Calculations on Ni9Ti2Hf (R-3m, No. 166) with PBE yield a volume of 12 Å³/atom.